First-principles data

In4Ga2SbAs5 (Pmm2)
functional: r²SCAN
ρ: 5.51 g/cm³
energy above the convex hull of competing phases: 23 meV per atom
E_coh: 3.05 eV/atom

LiCuO2 (P21/m), (100)-oriented surface
functional: r²SCAN+U
specific surface energy: 0.16 J m⁻²

Hf8HgZn2C6Bi (P21/m)
functional: r²SCAN
particle elongation (Gibbs–Wulff construction): 1.19
equilibrium morphology flatness: 3.74
Wulff area ratio A_{hkl}/A_total for the dominant form: 67 %
weighted surface energy γ̄ (Wulff shape): 0.94 J m⁻²
energy of formation for a particle 5 nanometres in size: -0.648 eV/atom
sphericity of the equilibrium crystal shape: 0.65

Si2OTeF4 (Cmcm)
functional: r²SCAN+rVV10
volume per atom: 17.5 Å^3/atom